Calculated properties

α-cristobalite SiO2(101) surface with 4.9 single silanol groups per nm², band of the antisymmetric deformation of CH3 bonded to Si (6 modes per cell) at the reacting site before the step O-SiMe3* + GaMe3 → O-GaMe2* + SiMe4 (earlier: SiMe3(NMe2) binds at O-H and loses NMe2 as HNMe2), 1.6 nm² cell by GGA-PBEsol (remark: not checked against measurements) => infrared intensity (per cell, field normal to the surface) 11 km/mol